Calculations on HgAgNa2F7 [Imma] with DFT-r2SCAN yield a ΔHf of -1.97 eV atom⁻¹.

Calculations on ScZr3As4 [P4/mmm] with DFT-r2SCAN yield a ΔHf of -1.36 eV atom⁻¹.